Calculations on a Zn atom (with a share of the trapped electrons; neighbours O at 2.08, 2.08, 2.08 and 2.30 Å; nearest metal Zn at 2.53 Å; 1.79 Å from the defect) at an O vacancy holding one H (charge -1; as H on metal; the missing O was bonded to 3 In and 1 Zn; nearest metals Zn at 1.5 Å, Zn at 1.7 Å, Zn at 1.8 Å, Zn at 2.4 Å and Zn at 3.2 Å) in amorphous InGaZnO4 with r²SCAN ΔSCF (remark: not checked against measurements; a learned potential made the glass; metals trap two of the electrons, and in HSE06 such forms are almost never as stable as charge +1; includes a lasting rearrangement of the glass; without the cell's charged background, about 0.2 eV higher per unit of positive charge) yield a core-level Zn 2p binding-energy shift (relative to its element's mean in the defect-free film) of -0.03 eV.